| Formula | Symmetry | System | Theory | Result | expt. |
|---|---|---|---|---|---|
| epsilon-dititanium nitride | - | - | PBE | cell parameter a 4.953 Å; lattice constant c 3.034 Å | a = 4.945, c = 3.034 Å (rutile) |
| Fe6CoNiB8 | Pm | - | PBEsol | average nearest-neighbor distance around Ni (CN = 7) 2.123 Å; average nearest-neighbor distance around Co (CN = 7) 2.099 Å | - |
| Ge₅Si | R3 | neutral vacant Si site (site 1 of 2), supercell of 24 atoms | PBE | avg. 1NN radial relaxation around the defect (+ outward, − inward) -0.304 Å; largest displacement of a host atom 0.464 Å | - |
| InAl₂N₃ | - | thin film exposing the (112̄0) face, about 10 Å thick, orientation given in the ordered crystal's axes, with yttrium in place of the outermost indium | PBE | IP 4.01 eV | - |
| Cs₂NF(100) surface | Imm2 | 5.6-Å-thick slab | PBEsol | average nearest-neighbor distance 2.475 Å; slab thickness between the outermost nuclei 3.823 Å; shortest interatomic distance 1.144 Å | - |
| WMo3O12 | Cm | - | rev-vdW-DF2 | V/N 12.7 Å3/atom | - |
| Si₃C₅ | P4̄3m | - | r²SCAN | bulk modulus B 251 GPa | - |
| PtAu | P4/mmm | neutral vacant Au site, supercell of 32 atoms | PBEsol | avg. 1NN radial relaxation around the defect (+ outward, − inward) -0.057 Å; largest displacement of a host atom 0.091 Å | - |
| SnSSe | Cm | - | PBE+D3(BJ) | cell parameter a 13.51 Å; lattice parameter b 3.756 Å; lattice constant c 8.825 Å; mass density 5.263 g/cc; average nearest-neighbor distance 2.634 Å; interaxial angle β in the conventional cell 103.9 ° | - |
| MgZn3O4 | Amm2 | - | rigid-ion Morse (force field) | V/N 12.3 Å3/atom | - |
| ordered GeTe₀.₅Se₀.₅ | - | 2D slab | HSE06@PBE | IP 4.56 eV | - |
| fergusonite YNbO4 | C2/c | Zr substituting for Nb, 1 in 4 | PET-OMat-S (machine-learned potential) | substitution energy E_sub 0.16 eV | - |